Simulation summary

Compound & Symmetry & Case & Functional & Result \\
\hline
NiPdSi & P-62m & - & MACE-MPA-0 (machine-learned potential) & bulk modulus B0 169 GPa \\
Ca2RhIn3 & R-3m & neutral antisite Ca on the Rh sublattice, 24-atom cell & r2SCAN & DOS within ~0.4 eV of EF 0.473 states/eV per atom \\
LuAgTe2 & P-421m & (100) surface, 10.3 Å film & r2SCAN & surface energy σ 0.47 J/m^2 \\
KBaSb & F-43m & (1 1 0) face, 8.6 Å film & MGGAC & E_vac − E_VBM 3.22 eV \\